Within PET-MAD-S 1.6 (machine-learned potential), tetragonal Y2AgCu in P4/mmm is found to have a bulk modulus B_0 of 69 GPa.
hexagonal LaTeF in P-6m2 was studied in DFT-LDA, where its bulk modulus B_0 equals 83 GPa.
tetragonal Cs3Ag2Cl in P4/mmm was studied in GGA-PBEsol, where its bulk modulus B_0 equals 12 GPa.
Within GGA-PBEsol, hexagonal SrPtZn in P-6m2 is found to have a bulk modulus B_0 of 66 GPa.
SrMg2InGe in I4mm was studied in GGA-PBEsol, where its bulk modulus B_0 equals 44 GPa.
tetragonal RbNaMg2P2 in P4mm was studied in GGA-PBEsol, where its bulk modulus B_0 equals 26 GPa.
Within GGA-PBEsol, monoclinic CdHg2ZnTe3S in Pm is found to have a bulk modulus B_0 of 46 GPa.
tetragonal K5AgO2S in P4/mmm was studied in GGA-PBEsol, where its bulk modulus B_0 equals 27 GPa.